| Formula | Symmetry | System | Method | ΔH$_f$ [eV/atom] |
|---|---|---|---|---|
| CsSnClIBr | Pmmm | 2 + 2 superlattice | GGA-PBEsol | -1.27 |